Calculated properties

compound, symmetry, functional, density of states within about 0.4 eV of the Fermi energy [states/eV per atom]
Ta₆PdRhPt₄, "I4/mmm, #139", MS0, 0.557